First-principles data

tetragonal ordered Mg₀.₅Zn₀.₅Te (P4̄m2, tetragonal), -1.5% biaxial strain in the (001) plane
functional: PET-OMAD-S+D3(BJ) (machine-learned potential)
volume per atom: 29.1 Å^3/atom

tetragonal Cd₂CuInS₄ (I4̄2m, tetragonal)
functional: PBEsol
heat of formation: -0.57 eV/atom

Sr2AuCuAs2 (P-6m2)
functional: HSE06
remark: without LO-TO splitting
highest-frequency Γ mode without LO–TO splitting: 177 1/cm

hexagonal RbBaCO₃F (P6̄m2, hexagonal)
functional: vdW-DF3-opt2
remark: without LO-TO splitting
highest-frequency Γ mode without LO–TO splitting: 1362 1/cm

tetragonal Sr₅Bi₂O₂ (P4/mmm, tetragonal)
functional: r2SCAN
CBM effective mass: 0.22 mₑ

Cs2Rb6Te3Se (Fmm2)
functional: r2SCAN
volume per atom: 51.8 Å^3/atom

tetragonal Mg₂AlNbO₆ (I4/m, tetragonal)
functional: HSE06
CBM effective mass: 0.39 mₑ

cubic LiTiIrSn (F4̄3m, cubic)
functional: PBEsol+DMFT
largest long-lived d-shell local moment in the paramagnetic state: 0.000 μ_B
highest instantaneous on-site magnetic moment of the d electrons: 1.604 μ_B